Relaxed structures from a DFT study of these cases:
- the C-O pair (interstitial C and interstitial O) in Mo (Im-3m); 108-site supercell
- interstitial C in Mo (Im-3m); 108-site supercell
- interstitial O in Mo (Im-3m); 108-site supercell

They can include metastable forms, forms that only their symmetry keeps from distorting, and reference structures, such as a clean host or a free molecule. Many lattices were held, and may come from another functional. Learned potentials proposed many of the starting structures, and made any amorphous part.

A supercell with interstitial C and interstitial O (1 C, 108 Mo and 1 O atoms), relaxed in r2SCAN:
110
Lattice="0 -9.4647 -9.4647 9.4647 -9.4647 0 -9.4647 -9.4647 0" pbc="T T T"
Mo 0.001 -22.078 -9.463
Mo 0.001 -12.626 -9.463
Mo -3.158 -18.934 -9.442
Mo 0.002 -18.935 -9.427
Mo 3.156 -18.936 -9.446
Mo -3.158 -15.77 -9.442
Mo 0.002 -15.769 -9.427
Mo 3.156 -15.768 -9.446
Mo 7.871 -17.352 -8.262
Mo -7.839 -17.352 -8.178
Mo 1.582 -23.654 -7.895
Mo -1.591 -23.646 -7.918
Mo -4.742 -20.506 -7.875
Mo -1.583 -20.514 -7.877
Mo 1.58 -20.51 -7.876
Mo 4.732 -20.514 -7.884
Mo -4.74 -17.352 -7.882
Mo -1.579 -17.352 -7.856
Mo 1.587 -17.352 -7.858
Mo 4.736 -17.352 -7.908
Mo -4.742 -14.198 -7.875
Mo -1.583 -14.19 -7.877
Mo 1.58 -14.193 -7.876
Mo 4.732 -14.19 -7.884
Mo -1.591 -11.057 -7.918
Mo 1.582 -11.05 -7.895
Mo -0.005 -22.083 -6.31
Mo 3.149 -22.077 -6.31
Mo -3.157 -18.929 -6.31
Mo 0.007 -18.932 -6.31
Mo 3.176 -18.929 -6.31
Mo -3.157 -15.774 -6.31
Mo 0.007 -15.772 -6.31
Mo 3.176 -15.775 -6.31
Mo 6.337 -15.802 -6.31
Mo -6.283 -15.743 -6.31
Mo 9.357 -15.678 -6.31
Mo -3.158 -12.608 -6.31
Mo -0.005 -12.621 -6.31
Mo 3.149 -12.627 -6.31
Mo 6.306 -12.631 -6.31
Mo -0.108 -9.562 -6.31
Mo 3.182 -9.496 -6.31
Mo -3.127 -9.437 -6.31
C -1.575 -7.887 -6.31
O 1.067 -7.887 -6.31
Mo -1.579 -17.352 -4.764
Mo 1.587 -17.352 -4.761
Mo -1.583 -20.514 -4.743
Mo 1.58 -20.51 -4.743
Mo -4.74 -17.352 -4.737
Mo 4.736 -17.352 -4.711
Mo -7.883 -14.189 -4.724
Mo -4.742 -14.198 -4.745
Mo -1.583 -14.19 -4.743
Mo 1.58 -14.193 -4.743
Mo 4.732 -14.19 -4.735
Mo 7.874 -14.182 -4.701
Mo -1.591 -11.057 -4.701
Mo 1.582 -11.05 -4.724
Mo -4.732 -11.049 -4.735
Mo 4.723 -11.041 -4.745
Mo -1.594 -7.887 -4.358
Mo 1.625 -7.887 -4.441
Mo 0.001 -22.078 -3.157
Mo -3.158 -18.934 -3.177
Mo 0.002 -18.935 -3.193
Mo 3.156 -18.936 -3.174
Mo -3.158 -15.77 -3.177
Mo 0.002 -15.769 -3.193
Mo 3.156 -15.768 -3.174
Mo -6.309 -12.62 -3.155
Mo -3.163 -12.627 -3.15
Mo 0.001 -12.626 -3.157
Mo 3.155 -12.619 -3.155
Mo 6.302 -12.612 -3.15
Mo 6.28 -15.742 -3.102
Mo -3.184 -9.497 -3.102
Mo 0.023 -9.503 -3.084
Mo 3.174 -9.479 -3.115
Mo 0.023 -6.271 -3.084
Mo 3.174 -6.296 -3.115
Mo -1.574 -17.352 -1.695
Mo 1.587 -17.352 -1.681
Mo -4.731 -14.181 -1.583
Mo -1.577 -14.187 -1.603
Mo 1.588 -14.186 -1.6
Mo 4.734 -14.181 -1.571
Mo -7.877 -11.053 -1.6
Mo -4.731 -11.058 -1.571
Mo -1.577 -11.052 -1.552
Mo 1.588 -11.053 -1.555
Mo 4.734 -11.058 -1.583
Mo 7.887 -11.052 -1.603
Mo -4.732 -7.887 -1.57
Mo 4.733 -7.887 -1.585
Mo -1.577 -4.722 -1.552
Mo 1.588 -4.722 -1.555
Mo -1.574 -7.887 -1.46
Mo 1.587 -7.887 -1.473
Mo 0.023 -18.968 -0.07
Mo -3.184 -15.742 -0.053
Mo 0.023 -15.736 -0.07
Mo 6.28 -9.497 -0.053
Mo 3.174 -15.76 -0.04
Mo -3.163 -12.612 -0.005
Mo 3.155 -12.62 0
Mo 6.302 -12.627 -0.005
Mo -6.29 -9.479 -0.04
Mo 3.155 -3.155 0

A supercell with interstitial C and interstitial O (1 C, 108 Mo and 1 O atoms), relaxed in r2SCAN:
110
Lattice="0 -9.4647 -9.4647 9.4647 -9.4647 0 -9.4647 -9.4647 0" pbc="T T T"
Mo -0.005 -22.089 -9.453
Mo 3.147 -22.077 -9.459
Mo -6.313 -18.94 -9.46
Mo 3.16 -18.924 -9.453
Mo -6.311 -15.769 -9.455
Mo -3.16 -12.619 -9.455
Mo 0.011 -12.616 -9.46
Mo 3.154 -12.619 -9.461
Mo -3.159 -18.938 -9.434
Mo 0.012 -18.941 -9.437
Mo -3.16 -15.769 -9.409
Mo 0.009 -15.77 -9.434
Mo 7.933 -17.398 -8.296
Mo 1.568 -23.666 -7.887
Mo -1.579 -23.649 -7.909
Mo -4.738 -20.511 -7.881
Mo -1.58 -20.519 -7.878
Mo 1.581 -20.511 -7.883
Mo 4.736 -20.497 -7.887
Mo -4.747 -17.352 -7.877
Mo -1.576 -17.353 -7.859
Mo 4.719 -17.35 -7.909
Mo -7.885 -17.349 -7.911
Mo 1.589 -17.349 -7.878
O 6.151 -15.616 -7.877
Mo -4.742 -14.187 -7.881
Mo -1.577 -14.183 -7.877
Mo 1.581 -14.192 -7.881
Mo 4.701 -14.165 -7.881
Mo -1.58 -11.044 -7.911
Mo 1.577 -11.041 -7.887
Mo -0.012 -22.109 -6.319
Mo 3.146 -22.075 -6.31
Mo -3.165 -18.939 -6.318
Mo 0.012 -18.941 -6.316
Mo 3.18 -18.917 -6.319
Mo 6.347 -18.886 -6.307
C 7.886 -17.351 -6.326
Mo -6.337 -15.772 -6.318
Mo -3.165 -15.764 -6.336
Mo 0.01 -15.764 -6.318
Mo 3.153 -15.773 -6.279
Mo 9.421 -15.811 -6.307
Mo -3.157 -12.592 -6.318
Mo 0 -12.593 -6.311
Mo 3.149 -12.613 -6.307
Mo 6.309 -12.618 -6.279
Mo 3.128 -9.465 -6.311
Mo -0.038 -9.426 -6.304
Mo 6.367 -15.831 -5.942
Mo -4.747 -17.355 -4.761
Mo -1.574 -17.355 -4.786
Mo -4.742 -14.187 -4.76
Mo -1.574 -14.182 -4.761
Mo -1.574 -20.515 -4.745
Mo 1.58 -20.509 -4.739
Mo 1.585 -17.355 -4.745
Mo 4.72 -17.368 -4.663
Mo -7.89 -14.194 -4.734
Mo 1.58 -14.187 -4.739
Mo 4.724 -14.188 -4.695
Mo 7.903 -14.184 -4.663
Mo -4.735 -11.039 -4.734
Mo -1.577 -11.036 -4.706
Mo 1.572 -11.037 -4.727
Mo 4.722 -11.044 -4.739
Mo 1.571 -7.888 -4.706
Mo -1.568 -7.896 -4.346
Mo -3.157 -15.773 -3.288
Mo -3.16 -18.94 -3.201
Mo 0.017 -18.947 -3.189
Mo -6.31 -15.767 -3.178
Mo 0.01 -15.77 -3.201
Mo -9.454 -12.613 -3.153
Mo -6.317 -12.612 -3.157
Mo -3.162 -12.619 -3.178
Mo 0.008 -12.614 -3.161
Mo -6.317 -9.475 -3.153
Mo 3.15 -9.473 -3.161
Mo 3.148 -15.769 -3.133
Mo 3.152 -12.617 -3.149
Mo 6.305 -12.612 -3.133
Mo -3.183 -9.494 -3.086
Mo 0.037 -9.501 -3.093
Mo 0.03 -6.282 -3.086
Mo -3.181 -6.283 -2.989
Mo -1.561 -17.368 -1.747
Mo 1.587 -17.357 -1.606
Mo -4.746 -14.183 -1.618
Mo -1.56 -14.185 -1.638
Mo 1.584 -14.188 -1.587
Mo -7.873 -11.057 -1.602
Mo -4.739 -11.052 -1.566
Mo 7.892 -11.051 -1.606
Mo -1.574 -11.049 -1.551
Mo 1.584 -11.048 -1.571
Mo 4.723 -11.048 -1.587
Mo 1.585 -7.891 -1.551
Mo 4.72 -7.905 -1.638
Mo 1.587 -4.726 -1.566
Mo 4.72 -14.184 -1.544
Mo -4.742 -7.893 -1.535
Mo -1.571 -4.723 -1.535
Mo -1.574 -7.891 -1.448
Mo -3.132 -15.797 -0.357
Mo 0.034 -15.75 -0.072
Mo 6.285 -9.498 -0.072
Mo 0.022 -18.952 -0.048
Mo -3.16 -12.61 -0.022
Mo 3.145 -6.305 -0.022

A supercell with interstitial C and interstitial O (1 C, 108 Mo and 1 O atoms), relaxed in r2SCAN:
110
Lattice="0 -9.4647 -9.4647 9.4647 -9.4647 0 -9.4647 -9.4647 0" pbc="T T T"
Mo 3.156 -25.223 -9.459
Mo -3.16 -22.063 -9.463
Mo 3.163 -22.065 -9.461
Mo 0.006 -21.979 -9.458
Mo -6.309 -18.945 -9.459
Mo 3.155 -18.926 -9.462
Mo 3.155 -15.778 -9.462
Mo 0.006 -12.724 -9.458
Mo -3.16 -12.641 -9.463
Mo 3.163 -12.639 -9.461
Mo 0.051 -24.906 -9.444
Mo -3.162 -18.925 -9.446
Mo 0.002 -18.907 -9.441
Mo -3.162 -15.779 -9.446
Mo 0.002 -15.797 -9.441
Mo 0.051 -9.798 -9.444
Mo 7.924 -17.352 -8.309
Mo -1.583 -23.614 -7.893
Mo 1.597 -23.611 -7.867
Mo -4.735 -20.511 -7.881
Mo -1.581 -20.495 -7.874
Mo 1.588 -20.49 -7.875
Mo 4.736 -20.507 -7.886
Mo -7.833 -17.352 -7.855
Mo -4.735 -17.352 -7.885
Mo -1.581 -17.352 -7.862
Mo 1.591 -17.352 -7.876
Mo 4.742 -17.352 -7.921
Mo -4.735 -14.193 -7.881
Mo -1.581 -14.209 -7.874
Mo 1.588 -14.214 -7.875
Mo 4.736 -14.197 -7.886
Mo -1.583 -11.09 -7.893
Mo 1.597 -11.092 -7.867
C 7.882 -17.352 -6.371
Mo -0.001 -22.085 -6.3
Mo -3.167 -18.934 -6.309
Mo 0.009 -18.929 -6.305
Mo 3.183 -18.922 -6.305
Mo 6.351 -18.891 -6.322
Mo -6.329 -15.781 -6.309
Mo -3.167 -15.77 -6.309
Mo 0.009 -15.774 -6.305
Mo 3.183 -15.782 -6.305
Mo 6.351 -15.812 -6.322
Mo -6.299 -12.611 -6.296
Mo -3.158 -12.607 -6.302
Mo -0.001 -12.619 -6.3
Mo 3.165 -12.628 -6.296
Mo 6.307 -12.633 -6.302
Mo 3.135 -9.458 -6.309
Mo -0.029 -9.434 -6.306
Mo -0.029 -6.341 -6.306
Mo -1.582 -17.352 -4.769
Mo -1.579 -20.516 -4.742
Mo 1.584 -20.507 -4.737
Mo -4.746 -17.352 -4.747
Mo 1.581 -17.352 -4.737
Mo 4.734 -17.352 -4.714
Mo -7.887 -14.195 -4.729
Mo -4.739 -14.184 -4.744
Mo -1.579 -14.188 -4.742
Mo 1.584 -14.197 -4.737
Mo 4.731 -14.196 -4.737
Mo 7.883 -14.197 -4.712
Mo 4.726 -11.055 -4.744
Mo -4.734 -11.043 -4.737
Mo -1.581 -11.042 -4.712
Mo 1.578 -11.045 -4.729
Mo 1.568 -7.887 -4.706
Mo -1.579 -7.887 -4.4
Mo 0.002 -18.964 -3.195
Mo -3.174 -18.943 -3.191
Mo 3.147 -18.925 -3.153
Mo -6.308 -15.772 -3.16
Mo -3.174 -15.761 -3.191
Mo 3.147 -15.779 -3.153
Mo 0.002 -15.74 -3.195
Mo -6.306 -12.622 -3.156
Mo -3.164 -12.619 -3.16
Mo 0 -12.602 -3.157
Mo 3.159 -12.617 -3.156
Mo 6.301 -12.621 -3.16
Mo 3.157 -9.467 -3.16
Mo 0 -3.172 -3.157
Mo 6.277 -15.752 -3.114
Mo -3.188 -9.487 -3.114
Mo 0.022 -9.482 -3.105
Mo 0.022 -6.292 -3.105
Mo -1.685 -17.352 -1.754
Mo 1.616 -17.352 -1.614
Mo -4.745 -14.187 -1.589
Mo -1.589 -14.161 -1.606
Mo 4.723 -14.191 -1.573
Mo 1.599 -14.148 -1.596
Mo -7.866 -11.091 -1.596
Mo 4.72 -11.052 -1.589
Mo 7.876 -11.078 -1.606
Mo -4.742 -11.048 -1.573
Mo -1.583 -11.029 -1.559
Mo 1.586 -11.028 -1.571
Mo -4.739 -7.887 -1.554
Mo 1.579 -7.887 -1.557
Mo 4.709 -7.887 -1.604
Mo -1.583 -4.746 -1.559
Mo 1.586 -4.746 -1.571
Mo -1.582 -7.887 -1.48
O -0.164 -17.352 -0.417
Mo -3.194 -15.719 -0.048
Mo 6.271 -9.52 -0.048

A supercell with interstitial C and interstitial O (1 C, 108 Mo and 1 O atoms), relaxed in r2SCAN:
110
Lattice="0 -9.4647 -9.4647 9.4647 -9.4647 0 -9.4647 -9.4647 0" pbc="T T T"
Mo -3.15 -22.089 -9.455
Mo -3.168 -18.928 -9.448
Mo 0.006 -18.916 -9.444
Mo -3.161 -15.766 -9.447
Mo 0.008 -15.763 -9.44
Mo 7.88 -17.377 -8.269
Mo -1.615 -23.661 -7.95
Mo 1.619 -23.672 -7.935
Mo -4.739 -20.511 -7.882
Mo -1.598 -20.465 -7.889
Mo 1.587 -20.484 -7.892
Mo 4.73 -20.511 -7.893
Mo -7.881 -17.378 -7.918
Mo -4.739 -17.354 -7.881
Mo 4.731 -17.355 -7.917
Mo -1.582 -17.33 -7.862
Mo 1.59 -17.336 -7.881
Mo -4.735 -14.195 -7.883
Mo -1.578 -14.187 -7.879
Mo 1.584 -14.193 -7.881
Mo 4.73 -14.199 -7.879
Mo -1.584 -11.062 -7.918
Mo 1.578 -11.059 -7.89
O 0.373 -23.696 -6.31
Mo -0.048 -21.798 -6.31
Mo -3.17 -18.918 -6.31
Mo 3.173 -18.909 -6.31
Mo 0.004 -18.837 -6.31
Mo -6.293 -15.812 -6.31
Mo -3.161 -15.762 -6.31
Mo 3.179 -15.772 -6.31
Mo 6.344 -15.817 -6.31
Mo 0.011 -15.743 -6.31
Mo -6.282 -12.591 -6.31
Mo -3.156 -12.607 -6.31
Mo -0.002 -12.626 -6.31
Mo 3.157 -12.624 -6.31
Mo 6.315 -12.633 -6.31
Mo -3.149 -9.459 -6.31
Mo -0.042 -9.542 -6.31
Mo 3.139 -9.481 -6.31
C -1.639 -7.999 -6.31
Mo -0.083 -6.646 -6.31
Mo -1.582 -17.33 -4.758
Mo -1.598 -20.465 -4.731
Mo 1.587 -20.484 -4.727
Mo -4.739 -17.354 -4.739
Mo 4.731 -17.355 -4.703
Mo 1.59 -17.336 -4.739
Mo -7.846 -14.207 -4.684
Mo -4.735 -14.195 -4.736
Mo -1.578 -14.187 -4.741
Mo 1.584 -14.193 -4.738
Mo 4.73 -14.199 -4.74
Mo 7.85 -14.197 -4.67
Mo -1.584 -11.062 -4.701
Mo 1.578 -11.059 -4.73
Mo -4.735 -11.047 -4.727
Mo 4.725 -11.047 -4.738
Mo 1.583 -7.913 -4.701
Mo -1.585 -7.913 -4.35
Mo -3.168 -18.928 -3.171
Mo 0.006 -18.916 -3.176
Mo -3.161 -15.766 -3.173
Mo 0.008 -15.763 -3.18
Mo 3.16 -15.77 -3.153
Mo 0.006 -12.628 -3.154
Mo 3.162 -12.622 -3.151
Mo 6.314 -12.625 -3.165
Mo -6.308 -9.466 -3.151
Mo 3.161 -9.471 -3.152
Mo 0 -22.067 -3.15
Mo -6.3 -15.773 -3.149
Mo 6.292 -15.74 -3.109
Mo -6.305 -12.62 -3.148
Mo -3.161 -12.625 -3.148
Mo -3.188 -9.497 -3.095
Mo 0.029 -9.504 -3.097
Mo 0.025 -6.296 -3.089
Mo -1.579 -17.347 -1.69
Mo 1.586 -17.352 -1.601
Mo -4.736 -14.189 -1.584
Mo -1.571 -14.19 -1.605
Mo 1.588 -14.189 -1.59
Mo 4.729 -14.189 -1.571
Mo -7.878 -11.05 -1.586
Mo -4.739 -11.047 -1.564
Mo -1.58 -11.049 -1.552
Mo 1.587 -11.05 -1.568
Mo 4.726 -11.047 -1.591
Mo 7.885 -11.049 -1.603
Mo -4.737 -7.894 -1.554
Mo 1.586 -7.887 -1.554
Mo 4.728 -7.894 -1.601
Mo -1.571 -4.725 -1.55
Mo 1.588 -4.724 -1.565
Mo -1.579 -7.882 -1.465
Mo 0.025 -15.761 -0.066
Mo -9.436 -9.504 -0.058
Mo 6.277 -9.497 -0.06
Mo -3.172 -15.74 -0.046
Mo -6.303 -12.622 -0.004
Mo 0 -12.602 -0.005
Mo 3.16 -12.62 -0.006
Mo 6.303 -12.625 -0.006
Mo -6.304 -9.471 -0.002
Mo 3.157 -9.466 -0.004
Mo -6.3 -6.309 -0.006
Mo 3.16 -6.305 -0.001
Mo 0.006 -3.163 -0.001
